DFT results

BaIr3O6 (C2/m) by r2SCAN => shear modulus G 48 GPa, Young's modulus 126 GPa
Li₂CuGaAl₂Ge₆N₁₂ (Pc) by r2SCAN => shear modulus G 104 GPa, Young's modulus 260 GPa
Rb2NiAl4Si2 (I4/mmm) by r2SCAN+rVV10 => shear modulus G 25 GPa, Young's modulus 60 GPa
Li₂TiTaAl₄ (P4/mmm) by PBEsol => shear modulus G 64 GPa, Young's modulus 152 GPa